formula  system  method  remark  result
amorphous In-Ga-Zn oxide (In:Ga:Zn = 3:1:1)  metal with a share of the trapped electrons at an O vacancy holding one H (charge -1; with two electrons trapped on metals)  LAK on r2SCAN geometries  such values missed their lab check; a learned potential made the glass; most sites may ionize in a larger cell; some sites aren't minima in HSE06; some sites include a lasting rearrangement of the glass; most sites are probably less stable than at charge +1  size of the quadrupole coupling C_Q of ⁷¹Ga (mean over 14 sites where that is Ga) 19.7 MHz; size of the quadrupole coupling C_Q of ⁷¹Ga (lowest of 14 sites where that is Ga) 9.6 MHz; size of the quadrupole coupling C_Q of ⁷¹Ga (highest of 14 sites where that is Ga) 36.3 MHz; scatter (1σ) of the size of the quadrupole coupling C_Q of ⁷¹Ga (over 14 sites where that is Ga) 7.2 MHz
amorphous Ga-Zn-O with Ga:Zn = 5:1  metal atom (of those within 4 Å) whose 1s level changes most at an O vacancy (charge +2)  LAK on r2SCAN geometries  such values missed their lab check; a learned potential made the glass; some sites include a lasting rearrangement of the glass  size of the quadrupole coupling C_Q of ⁷¹Ga (mean over 28 sites where that is Ga) 26.6 MHz; size of the quadrupole coupling C_Q of ⁷¹Ga (lowest of 28 sites where that is Ga) 10.1 MHz; size of the quadrupole coupling C_Q of ⁷¹Ga (highest of 28 sites where that is Ga) 59.4 MHz; scatter (1σ) of the size of the quadrupole coupling C_Q of ⁷¹Ga (over 28 sites where that is Ga) 12.4 MHz; size of the quadrupole coupling C_Q of ⁷¹Ga (mean over the 22 sites where it's bonded to 4 O) 26.4 MHz; size of the quadrupole coupling C_Q of ⁷¹Ga (mean over the 5 sites where it's bonded to 5 O) 20.9 MHz
a-InGaZnO (In:Ga:Zn = 3:2:1)  metal atom (of those within 4 Å) whose 1s level changes most at an O vacancy (charge +2)  HSE06 on r2SCAN geometries  such values missed their lab check; a learned potential made the glass; some sites include a lasting rearrangement of the glass  size of the quadrupole coupling C_Q of ⁷¹Ga (mean over 9 sites where that is Ga) 24.7 MHz; size of the quadrupole coupling C_Q of ⁷¹Ga (lowest of 9 sites where that is Ga) 9.7 MHz; size of the quadrupole coupling C_Q of ⁷¹Ga (highest of 9 sites where that is Ga) 39.7 MHz; scatter (1σ) of the size of the quadrupole coupling C_Q of ⁷¹Ga (over 9 sites where that is Ga) 9.9 MHz
a-InGaZnO (In:Ga:Zn = 2:3:1)  metal atom (of those within 4 Å) whose 1s level changes most at interstitial H (charge +1)  LAK on r2SCAN geometries  such values missed their lab check; a learned potential made the glass; some sites include a lasting rearrangement of the glass  size of the quadrupole coupling C_Q of ⁷¹Ga (mean over 20 sites where that is Ga) 17.9 MHz; size of the quadrupole coupling C_Q of ⁷¹Ga (lowest of 20 sites where that is Ga) 4.9 MHz; size of the quadrupole coupling C_Q of ⁷¹Ga (highest of 20 sites where that is Ga) 34.9 MHz; scatter (1σ) of the size of the quadrupole coupling C_Q of ⁷¹Ga (over 20 sites where that is Ga) 6.7 MHz; size of the quadrupole coupling C_Q of ⁷¹Ga (mean over the 16 sites where it's bonded to 4 O) 19.4 MHz; size of the quadrupole coupling C_Q of ⁷¹Ga (mean over the 3 sites where it's bonded to 5 O) 9.6 MHz